{"compound": "ThOTe", "space_group": "P4/nmm", "system": "temperature: 300", "method": "Boltzmann equation in PET-MAD, on a structure that the potential relaxed and DFT didn't", "average phonon thermal conductivity at 300 K from Boltzmann transport with an ML potential [W/m-K]": 6.44, "BTE-calculated κ_latt in the direction of easiest heat flow at 300 K (ML interatomic potential) [W/m-K]": 8.51, "lowest principal lattice thermal conductivity (LTC) at 300 K from a phonon BTE calculation with a machine learning potential (MLP) [W/m-K]": 2.31, "anisotropy factor κ_lat(max)/κ_lat(min) at T = 300 K from the BTE with MLIP force constants": 3.69, "mean phonon thermal conductivity κph at 300 K for isotopically pure material (Boltzmann transport, machine-learned force field) [W/m-K]": 6.70, "mean frequency-normalised phonon linewidth at 300 K from MLIP-based Boltzmann transport [%]": 1.04}
{"compound": "AlAcO3", "space_group": "Pm-3m", "system": "temperature: 300", "method": "Boltzmann equation in PET-MAD, on a structure that the potential relaxed and DFT didn't", "average phonon thermal conductivity at 300 K from Boltzmann transport with an ML potential [W/m-K]": 16.53, "BTE-calculated κ_latt in the direction of easiest heat flow at 300 K (ML interatomic potential) [W/m-K]": 16.53, "lowest principal lattice thermal conductivity (LTC) at 300 K from a phonon BTE calculation with a machine learning potential (MLP) [W/m-K]": 16.53, "anisotropy factor κ_lat(max)/κ_lat(min) at T = 300 K from the BTE with MLIP force constants": 1.00, "mean phonon thermal conductivity κph at 300 K for isotopically pure material (Boltzmann transport, machine-learned force field) [W/m-K]": 16.55, "mean frequency-normalised phonon linewidth at 300 K from MLIP-based Boltzmann transport [%]": 1.56}
{"compound": "AuGa5Te8", "space_group": "P-42m", "system": "temperature: 300", "method": "Boltzmann equation in PET-MAD, on a structure that the potential relaxed and DFT didn't", "average phonon thermal conductivity at 300 K from Boltzmann transport with an ML potential [W/m-K]": 0.58, "BTE-calculated κ_latt in the direction of easiest heat flow at 300 K (ML interatomic potential) [W/m-K]": 0.78, "lowest principal lattice thermal conductivity (LTC) at 300 K from a phonon BTE calculation with a machine learning potential (MLP) [W/m-K]": 0.20, "anisotropy factor κ_lat(max)/κ_lat(min) at T = 300 K from the BTE with MLIP force constants": 3.97, "mean phonon thermal conductivity κph at 300 K for isotopically pure material (Boltzmann transport, machine-learned force field) [W/m-K]": 0.59, "mean frequency-normalised phonon linewidth at 300 K from MLIP-based Boltzmann transport [%]": 6.69}
{"compound": "CuPdO2", "space_group": "Pmmm", "system": "temperature: 300", "method": "Boltzmann equation in PET-MAD, on a structure that the potential relaxed and DFT didn't", "average phonon thermal conductivity at 300 K from Boltzmann transport with an ML potential [W/m-K]": 42.01, "BTE-calculated κ_latt in the direction of easiest heat flow at 300 K (ML interatomic potential) [W/m-K]": 59.11, "lowest principal lattice thermal conductivity (LTC) at 300 K from a phonon BTE calculation with a machine learning potential (MLP) [W/m-K]": 32.07, "anisotropy factor κ_lat(max)/κ_lat(min) at T = 300 K from the BTE with MLIP force constants": 1.84, "mean phonon thermal conductivity κph at 300 K for isotopically pure material (Boltzmann transport, machine-learned force field) [W/m-K]": 44.66, "mean frequency-normalised phonon linewidth at 300 K from MLIP-based Boltzmann transport [%]": 0.84}
{"compound": "NiAl2O4", "space_group": "P4_122", "system": "temperature: 300", "method": "Boltzmann equation in PET-OMat, on a structure that the potential relaxed and DFT didn't", "average phonon thermal conductivity at 300 K from Boltzmann transport with an ML potential [W/m-K]": 28.42, "BTE-calculated κ_latt in the direction of easiest heat flow at 300 K (ML interatomic potential) [W/m-K]": 30.50, "lowest principal lattice thermal conductivity (LTC) at 300 K from a phonon BTE calculation with a machine learning potential (MLP) [W/m-K]": 27.37, "anisotropy factor κ_lat(max)/κ_lat(min) at T = 300 K from the BTE with MLIP force constants": 1.11, "mean phonon thermal conductivity κph at 300 K for isotopically pure material (Boltzmann transport, machine-learned force field) [W/m-K]": 28.95, "mean frequency-normalised phonon linewidth at 300 K from MLIP-based Boltzmann transport [%]": 0.70}
{"compound": "GaSiSe", "space_group": "P-3m1", "system": "temperature: 300", "method": "Boltzmann equation in PET-MAD, on a structure that the potential relaxed and DFT didn't", "average phonon thermal conductivity at 300 K from Boltzmann transport with an ML potential [W/m-K]": 31.30, "mean phonon thermal conductivity κph at 300 K for isotopically pure material (Boltzmann transport, machine-learned force field) [W/m-K]": 34.14, "mean frequency-normalised phonon linewidth at 300 K from MLIP-based Boltzmann transport [%]": 0.58, "wave-like tunneling fraction of κL at 300 K from the Boltzmann transport equation with a machine learning potential [%]": 0.17, "Γ_4ph/Γ_total of heat-carrying modes (300 K, BTE, ML potential) [%]": 8.9, "phonon mean free path at 50% cumulative lattice thermal conductivity at 300 K (BTE, machine-learning potential) [nm]": 240.2}
{"compound": "YAlTeO6", "space_group": "P312", "system": "temperature: 300", "method": "Boltzmann equation in PET-MAD, on a structure that the potential relaxed and DFT didn't", "average phonon thermal conductivity at 300 K from Boltzmann transport with an ML potential [W/m-K]": 13.18, "BTE-calculated κ_latt in the direction of easiest heat flow at 300 K (ML interatomic potential) [W/m-K]": 14.17, "lowest principal lattice thermal conductivity (LTC) at 300 K from a phonon BTE calculation with a machine learning potential (MLP) [W/m-K]": 11.18, "anisotropy factor κ_lat(max)/κ_lat(min) at T = 300 K from the BTE with MLIP force constants": 1.27, "mean phonon thermal conductivity κph at 300 K for isotopically pure material (Boltzmann transport, machine-learned force field) [W/m-K]": 13.33, "mean frequency-normalised phonon linewidth at 300 K from MLIP-based Boltzmann transport [%]": 0.87}
{"compound": "ZnAlON", "space_group": "R3m", "system": "temperature: 300, grain: 20", "method": "Boltzmann equation in PET-MAD, on a structure that the potential relaxed and DFT didn't", "average phonon thermal conductivity at 300 K from Boltzmann transport with an ML potential [W/m-K]": 56.01, "BTE-calculated κ_latt in the direction of easiest heat flow at 300 K (ML interatomic potential) [W/m-K]": 60.61, "lowest principal lattice thermal conductivity (LTC) at 300 K from a phonon BTE calculation with a machine learning potential (MLP) [W/m-K]": 46.82, "anisotropy factor κ_lat(max)/κ_lat(min) at T = 300 K from the BTE with MLIP force constants": 1.29, "mean phonon thermal conductivity κph at 300 K for isotopically pure material (Boltzmann transport, machine-learned force field) [W/m-K]": 61.78, "mean frequency-normalised phonon linewidth at 300 K from MLIP-based Boltzmann transport [%]": 0.52}